DFT results

r²SCAN run on H_i defect in amorphous In-Ga oxide, cation ratio In:Ga = 3:1, charge -1, as a hydroxyl whose O is bonded to In at 2.08 Å, In at 2.24 Å, with the next O 1.7 Å from H (remark: a learned potential made the glass; this method's wavenumbers just missed their lab check) finished: harmonic O-H stretch wavenumber = 3209 cm-1, O-H bond length = 0.990 Å, Bader charge of H = 0.62 e
B2GP-PLYP-D3(BJ)//ωB97X-D3(BJ) run on gaseous CoS2, name: cobalt disulfide (remark: the quartet is spin-contaminated, so the true gap may differ much; a ground state's spin is unsure) finished: electronic energy of the quartet relative to the sextet = 0.06 eV
r²SCAN run on a-In–Ga–Zn–O with cation ratio In:Ga:Zn = 3:1:2, In atom (bonded to 5 O; to 6 O without the defect; 2.20 Å from the defect) at an O vacancy (charge +2; the missing O was bonded to 3 In; nearest metals In at 2.1 Å, In at 2.2 Å, In at 2.6 Å, In at 2.7 Å and Zn at 3.6 Å) (remark: such values missed their lab check, which had only other elements; a learned potential made the glass) finished: quadrupole coupling C_Q of ¹¹⁵In = -325 MHz, field-gradient asymmetry η = 0.56
B3LYP-D4/C-PCM with no outer waters run on [Hf(HPO4)(OH)2(H2O)3] species in an aqueous medium, pentagonal bipyramidal, singlet, ligand bound by 2 phosphoryl O, protonated at phosphoryl O; ligand, in any protonation state: phosphate finished: highest harmonic wavenumber = 3839 cm-1
HSE06 on r2SCAN geometries run on amorphous InGaZnO4 (a-InGaZnO4), 24 Ga atoms, defect-free, quenched sample 4 (remark: such values missed their lab check; a learned potential made the glass) finished: mean size of the quadrupole coupling C_Q of ⁷¹Ga (over all) = 16.7 MHz, mean size of the quadrupole coupling C_Q of ⁷¹Ga (over the 17 bonded to 4 O) = 18.3 MHz, mean size of the quadrupole coupling C_Q of ⁷¹Ga (over the 5 bonded to 5 O) = 13.7 MHz
PBE0-D3(BJ) run on the gas-phase reaction SnH3(nPr) → SnH2 + C3H8 (remark: not checked against measurements) finished: activation enthalpy at 298 K (one step) = 214.2 kJ/mol, activation entropy at 298 K and 1 bar (one step) = 4 J/(mol K)
HSE06 run on monoclinic HfO2 (space group P21/c), Ir interstitial, net spin 0 μB at charge +1 and 1 μB at charge 0 (remark: one charge is never the lowest (negative U)) finished: transition level above valence band (+1/0) = 5.04 eV, transition level below conduction band (+1/0) = 0.68 eV
G0W0 from r2SCAN + r2SCAN+rVV10 relaxation energies run on 2H-WS2 (space group P63/mmc), Pd at the W position (remark: less sure for a partly filled d or f shell; not converged with the cell's size; not checked against measurements) finished: transition level above valence band (0/-1) = 0.67 eV